CuCr2O6 in P-1 by r²SCAN → formation energy from the elements -1.62 eV/atom
Zn0.125Ni0.875TiO3 in R-3, statistically disordered mixed crystal by r2SCAN+U → formation energy from the elements -2.50 eV/atom
BaTi0.095Zr0.905O3 in Pm-3m, statistically disordered mixed crystal by r²SCAN → formation energy from the elements -3.58 eV/atom
NiTa2S5 in Cmcm by r2SCAN+rVV10 → formation energy from the elements -1.06 eV/atom
Fe0.5Ta0.5B in Cmcm, random alloy by r²SCAN → formation energy from the elements -0.43 eV/atom
Ag2Mn3V3O12 in C2/c by r2SCAN+U → formation energy from the elements -1.99 eV/atom
As2Te0.333Se2.667 in C2/m, statistically disordered mixed crystal by r2SCAN+rVV10 → formation energy from the elements -0.11 eV/atom
IrPrP in I41md by r²SCAN → formation energy from the elements -1.27 eV/atom
V1.25Mn3.75SiB2 in I4/mcm, statistically disordered mixed crystal by r²SCAN → formation energy from the elements -0.44 eV/atom
Sb2.571Bi1.429GeTe7 in P-3m1, statistically disordered mixed crystal by r2SCAN+rVV10 → formation energy from the elements -0.16 eV/atom
SrGe0.5V0.5O3 in Pm-3m, statistically disordered mixed crystal by r2SCAN+U → formation energy from the elements -2.75 eV/atom
chalcopyrite CdGeP2 in I-42d by r²SCAN → formation energy from the elements -0.17 eV/atom; vs observed: formation enthalpy = -97.2 kJ/mol
LaRu0.25Co0.75Si in P4/nmm, statistically disordered mixed crystal by r2SCAN+rVV10 → formation energy from the elements -0.69 eV/atom
IrCa3O6 in R-3 by r²SCAN → formation energy from the elements -2.36 eV/atom
AgCuCdSiS4 in Pmn21, random alloy by r²SCAN → formation energy from the elements -0.60 eV/atom
ZnO0.979Te0.021 in P63mc, random alloy by r²SCAN → formation energy from the elements -1.59 eV/atom
Lu0.25V0.75B2 in P6/mmm, statistically disordered mixed crystal by r²SCAN → formation energy from the elements -0.72 eV/atom
In2SrO4 in Pnma by r²SCAN → formation energy from the elements -2.24 eV/atom
LaY0.5V0.5O3 in Pnma, statistically disordered mixed crystal by r2SCAN+U → formation energy from the elements -3.52 eV/atom
Y0.5Ca0.5VO3 in Pnma, statistically disordered mixed crystal by r2SCAN+U → formation energy from the elements -3.12 eV/atom
InTaOBr2Cl2 in C2 by r2SCAN+rVV10 → formation energy from the elements -1.60 eV/atom
SrNb0.25Ge0.75O3 in Pm-3m, random alloy by r²SCAN → formation energy from the elements -2.60 eV/atom
BaSn0.75Nb0.25O3 in Pm-3m, statistically disordered mixed crystal by r²SCAN → formation energy from the elements -2.62 eV/atom
MgCr1.5V0.5O4 in Fd-3m, statistically disordered mixed crystal by r2SCAN+U → formation energy from the elements -2.64 eV/atom
rutile TiO2 in P42/mnm by r²SCAN → formation energy from the elements -3.31 eV/atom; vs observed: formation enthalpy = -944.75 kJ/mol (rutile, 298.15 K, oxygen combustion calorimetry)
Po0.743Zr0.257O2 in Fm-3m, statistically disordered mixed crystal by r²SCAN (remark: The cell didn't keep the structure that is given, since its atoms moved up to 0.9 Å from their sites, so its values are those of a distorted form) → formation energy from the elements -1.72 eV/atom
NbVCAs in P63/mmc, statistically disordered mixed crystal by r²SCAN → formation energy from the elements -0.65 eV/atom
PtSbS in P213 by r²SCAN → formation energy from the elements -0.46 eV/atom
Pt2Hf2Mg in P4/mbm by r²SCAN → formation energy from the elements -0.97 eV/atom
Ge0.125V0.875O2 in Pmma, statistically disordered mixed crystal by r2SCAN+U (remark: The cell didn't keep the structure that is given, since the atoms of one kind of site moved 0.10 Å together, so its values are those of a distorted form) → formation energy from the elements -2.39 eV/atom
Rh0.75Ir0.25Ge in Pnma, statistically disordered mixed crystal by r²SCAN → formation energy from the elements -0.51 eV/atom
Y0.75Ga1.25Se3 in Cc, statistically disordered mixed crystal by r²SCAN (remark: The cell didn't keep the structure that is given, since its atoms moved up to 2.6 Å from their sites, so its values are those of a distorted form) → formation energy from the elements -1.13 eV/atom